Simulation summary

zinc-blende gallium monoarsenide in F-43m, cubic, N-vacancy pair (N_As–V_Ga), charge -2, spin 1/2, about C1 symmetry, nucleus: As with 3 Ga at 2.43 to 2.47 Å, 3.52 Å from the atom with the most spin | r2SCAN on HSE06 geometries | arsenic-75 quadrupolar coupling constant C_Q: 37.7 MHz | site spin magnetisation (Voronoi-cell integration): 0.214 electrons